Simulation summary

## Zn3GeO4 [R3m], +1% biaxial strain in the (0001) plane
r2SCAN+rVV10 results
E_strain: 1.742 meV/atom
avg. in-plane stress (+ = tension): 2.435 GPa

## high quartz (silicon dioxide), -0.75% uniaxial strain along [1-100]
r2SCAN+D3(BJ) results
E_strain: 0.384 meV/atom
tension-positive uniaxial stress: -0.974 GPa

## In2Ga3As5 [Imm2], -2.4% biaxial strain in the (001) plane
PET-OMAD-S (machine-learned potential) results
E_strain: 7.743 meV/atom
avg. in-plane stress (+ = tension): -2.142 GPa

## GeSiO4 [Cmmm], +3% uniaxial strain along [010], other dimensions held
DFT-PBE results
E_strain: 10.57 meV/atom
tension-positive uniaxial stress: 12.09 GPa